Computed values

crystal	space group	system	theory	remark	principal ²⁷Al hyperfine value (smallest in size) [MHz]	principal ²⁷Al hyperfine value (middle in size) [MHz]	principal ²⁷Al hyperfine value (largest in size) [MHz]
wurtzite AlN	P63mc	Be on Al's site next to C on N's site, charge +1, spin 1/2, about Cs symmetry, nucleus: Al with 3 N at 1.85 to 1.91 Å and 1 C at 2.23 Å, 2.23 Å from the atom with the most spin, mean of 2 alike	HSE06	this charge is never the stable one; the isotropic part lacks core polarization	44.9	45.6	76.1